- GeLa2Ni3 [No. 187], (0001) plane strained biaxially by -1%: MACE-MPA-0 (machine-learned potential) minimum optical phonon frequency ω_min at the Γ point (imaginary modes negative) 70.68 cm^-1
- In2PSb [No. 31]: DFT-PBEsol minimum optical phonon frequency ω_min at the Γ point (imaginary modes negative) 24.52 cm^-1, κl,avg (300 K) 8.299 W m⁻¹ K⁻¹, isotropic average of the lattice thermal conductivity tensor at room temperature in the absence of isotopic disorder 8.323 W m⁻¹ K⁻¹
- Ba3Bi4Cu2Mg2 [No. 164]: DFT-r2SCAN minimum optical phonon frequency ω_min at the Γ point (imaginary modes negative) 33.01 cm^-1
- O5Ta2 [No. 12], under 6 GPa: DFT-r2SCAN minimum optical phonon frequency ω_min at the Γ point (imaginary modes negative) -126.2 cm^-1, mean clamped-ion dielectric constant 4.909, directionally averaged long-wavelength refractive index 2.216 [experiment: O5Ta2 (phase not stated) at ambient pressure: electronic permittivity 4.84 (refractive index squared), refractive index 2.28 (at 400 nm)]
- Cu2GeSe2Te [No. 44]: DFT-PBEsol minimum optical phonon frequency ω_min at the Γ point (imaginary modes negative) 51.28 cm^-1
- AlAuZr [No. 194], +3% [11-20] uniaxial strain, lateral dimensions fixed: DFT-r2SCAN minimum optical phonon frequency ω_min at the Γ point (imaginary modes negative) -98.16 cm^-1
- Pd2Ni [I4/mmm], +3% uniaxial strain along [001], other dimensions held: DFT-r2SCAN (remark: doubtful: the result may have an error that comes from the set-up or the analysis) minimum optical phonon frequency ω_min at the Γ point (imaginary modes negative) -78.66 cm^-1
- BiCuS2 [No. 122]: DFT-r2SCAN minimum optical phonon frequency ω_min at the Γ point (imaginary modes negative) -40.39 cm^-1
- Be2SSe [No. 115], under 4 GPa: DFT-PBEsol minimum optical phonon frequency ω_min at the Γ point (imaginary modes negative) 176.9 cm^-1, κl,avg (300 K) 112.9 W m⁻¹ K⁻¹, phonon thermal conductivity κph in the plane normal to c at room temperature 128.5 W m⁻¹ K⁻¹, lattice thermal conductivity in the c direction at room temperature 81.52 W m⁻¹ K⁻¹, isotropic average of the lattice thermal conductivity tensor at room temperature in the absence of isotopic disorder 160.0 W m⁻¹ K⁻¹
- BGa3P4 [No. 25]: GFN1-xTB (tight binding) minimum optical phonon frequency ω_min at the Γ point (imaginary modes negative) 81.34 cm^-1
- AlB2P3 [P3m1]: DFT (LDA) minimum optical phonon frequency ω_min at the Γ point (imaginary modes negative) 110.6 cm^-1
- Ca8GeP2Sn [No. 139], under 3 GPa: HSEsol minimum optical phonon frequency ω_min at the Γ point (imaginary modes negative) 78.64 cm^-1